Computed values

Crystal  Space group  Case  Theory  Remark  Result
Bi₃Ca₅F  I4/mcm, #140  Bi interstitial (Biᵢ)  r²SCAN+rVV10 with HSE06 band edges  further charges may be stable  trap level Et − Ev (0/−1) 0.01 eV; trap depth Ec − Et (0/−1) 0.42 eV
Ag₂GeS₃  Cmc2₁, #36  -  r²SCAN with HSE06 band edges  -  p-type doping limit above the VBM -0.20 eV
CaBi2O4  C2/c  Cl on O's site, site 8f at 0.1 0.06 0.28  r²SCAN with HSE06 band edges  -  zero-phonon line for hole capture in charge state -1 2.86 eV; E_rel (h⁺ capture at q = -1) 0.97 eV; mean phonon energy ħω for hole capture at q = -1 30 meV; classical hole capture barrier from the configuration coordinate diagram (initial charge -1) 0.93 eV; free-to-bound emission peak (radiative hole capture, initial q = -1) 1.90 eV; spectral width of the emission at T = 300 K (h⁺ capture, initial q = -1) 0.55 eV
GeSi₂As₃  C2/m, #12  substitutional C impurity at the As site (C_{As}), 4i site at (0.33, 0, 0.33)  r²SCAN+rVV10 with HSE06 band edges  -  number of unpaired electrons in the 0 charge state 1; number of unpaired electrons in the -1 charge state 0.00
rutile GeO2  P42/mnm  Al on Ge's site next to N on O's site  r2SCAN meta-GGA  -  trap level Et − Ev (−1/−2) 2.19 eV
Ag2MgSnS4  I-4  F on S's site  r²SCAN with HSE06 band edges  -  number of unpaired electrons in the +1 charge state 0.00; number of unpaired electrons in the 0 charge state 1; number of unpaired electrons in the -1 charge state 0.00
LiSbF₆  R3̄, #148  substitutional S impurity at the F site (S_{F})  HSE06 hybrid DFT  further charges may be stable  trap level Et − Ev (0/−1) 5.90 eV; trap depth Ec − Et (0/−1) 1.86 eV
ordered Ga₁.₇₅Al₀.₂₅O₃  P1̄, #2  (001)-oriented surface, O-terminated, with 2 Ga, O and 2 O beneath, from the bulk band edges  HSE06 hybrid DFT  -  E_vac − E_CBM 3.79 eV